Computed values

compound  system  method  remark  result
adsorbed CF on the NH-terminated TiN(111) surface, with NH groups occupying all of the next N positions  associative (non-dissociative) adsorption at 1.08 nm⁻²  r²SCAN+rVV10  an idealized termination; at best metastable, as a reacted form is lower in r2SCAN+rVV10; a bond of the surface opens  shortest bond from adsorbate C to surface Ti 2.12 Å; shortest bond from adsorbate C to surface N 1.28 Å; largest change in C–F bond distance upon adsorption 0.101 Å
Ti(OiPr)4 adsorbed on bare C54-TiSi2(001)  associative (non-dissociative) adsorption at 0.64 nm⁻²  r²SCAN+rVV10  the thin slab distorts; the surface is metastable, as it has a lower form  shortest bond from adsorbate C to surface Ti 2.73 Å; shortest bond from adsorbate Ti to surface Si 2.67 Å; shortest bond from adsorbate H to surface Ti 2.15 Å; shortest bond from adsorbate O to surface Ti 1.95 Å; largest change in Ti–O bond distance upon adsorption 0.311 Å; largest change in C–O bond distance upon adsorption 0.034 Å